compound & system & theory & remark & result \\
\hline
CH$_{2}$ adsorbed on Ru(0001) precovered with 1.3 dmpd per nm² & 1.59 nm² cell, dmpd: 2,4-dimethylpentadienyl & rev-vdW-DF2 & - & nearest surface Ru distance from adsorbate C 2.06 Å; nearest surface Ru distance from adsorbate H 1.80 Å; maximum C–H bond distance in the adsorbate 1.23 Å \\
adsorbed CH$_{3}$ on Al-terminated RuAl(100) carrying 22.3 pre-adsorbed Ru per nm² & supercell area of 1.07 nm² & rev-vdW-DF2 & the surface itself rearranges; the layer rearranges into a lower form than its reference; the layer is metastable & nearest surface Ru distance from adsorbate C 2.10 Å; nearest surface Ru distance from adsorbate H 1.94 Å; maximum C–H bond distance in the adsorbate 1.17 Å \\
CO adsorbed on Ru/Si-terminated CsCl-type RuSi(110) precovered with 8.2 SiCl per nm² & supercell area of 0.97 nm² & rev-vdW-DF2 & the layer rearranges into a lower form than its reference; the search may have missed a lower arrangement of the layer; the layer is metastable & nearest surface Ru distance from adsorbate C 1.91 Å; C–O bond distance in the adsorbate 1.16 Å \\